First-principles data

At the r2SCAN ΔSCF level, S on Si's site next to Te on Si's site in diamond cubic Si [Fd-3m] (charge 0, atom: Si with 1 S at 2.31 Å and 3 Si at 2.33 to 2.34 Å, 2.3 Å from the defect) (remark: such values missed their lab check; one k-point can split like atoms by about 0.3 eV; the frozen core may make Si's shifts 10 to 20% too large) shows an initial-state component of the silicon 2p XPS chemical shift, referenced to the defect-free host of 0.63 eV.
According to PBEsol ΔSCF on HSE06 geometries, a Si atom (bonded to 4 C at 1.84 to 1.89 Å; 1.8 Å from the defect's centre; 1.4 Å into the 4H-SiC from the interface at the C face (000-1) of 4H-SiC) at a C dangling bond (backed by three Si) (charge 0; spin moment 1 μB; 0.9 Å into the 4H-SiC from the interface at the C face (000-1) of 4H-SiC) in a stack of SiO2 on 4H-SiC(0001) and (000-1) (remark: atoms' shifts narrowly missed their lab check; one small model of the interface; the frozen core made Si's shifts 12% too large in test molecules) has a Si 2p initial-state shift referenced to the same atom without the defect of -0.03 eV and a core-hole screening contribution to the Si 2p shift with respect to the same atom in the absence of the defect of -0.07 eV.
At the PBEsol ΔSCF on HSE06 geometries level, a Si atom (bonded to 3 O at 1.65 to 1.68 Å; 1.6 Å from the defect's centre; 3.3 Å into the amorphous SiO2 from the interface) at an O vacancy (charge -1; spin moment 1 μB; 3.1 Å into the amorphous SiO2 from the interface) in a stack of a-HfO2/a-SiO2 stack (remark: atoms' shifts narrowly missed their lab check; one small model of the interface; the frozen core made Si's shifts 12% too large in test molecules) shows a silicon 2p chemical shift excluding final-state screening, referred to the average photoemission line inside the amorphous SiO2 film without the defect of -1.23 eV and a core-hole relaxation contribution to the Si 2p chemical shift vs. the defect-free a-SiO2 interior average of -0.91 eV.